Calculated properties

DFT-r2SCAN predicts that He in an interstitial position in Ta (elemental tantalum) (space group P4₂/mnm, no. 136) (most favorable position, He 4-fold coordinated by Ta) has a QTAIM atomic charge q(He) of -0.20 e and a Bader atomic volume of helium of 4.2 Å³.
DFT-r2SCAN predicts that interstitial He in Pd (space group Fm-3m) (most stable site, He next to 6 Pd) (remark: run without spin, though r2SCAN would give the crystal moments) has a QTAIM atomic charge q(He) of -0.09 e and a Bader atomic volume of helium of 3.5 Å³.